First-principles data

ferroelectric orthorhombic O2Zr, As substitutional on O (As_O), Wyckoff 4a site, coordinated by 3 Zr and 1 O, mean neighbour distance 2.23 Å by DD-RSH-CAM → d_min(As–Zr), q = -1 2.43 angstrom, Δr(As) from the lattice site, q = -1 0.67 angstrom